- corundum (aluminum oxide), Al-site Mg adjacent to Al-site Si, charge -1, spin 1/2, about C1 symmetry, nucleus: O with 3 Al at 1.79 to 1.92 Å, 2.35 Å from the atom with the most spin: r2SCAN on HSE06 geometries (remark: this charge is never the stable one) quadrupolar coupling constant χ of oxygen-17 2.42 MHz, spin density integrated over the atom's Voronoi cell 0.095 electrons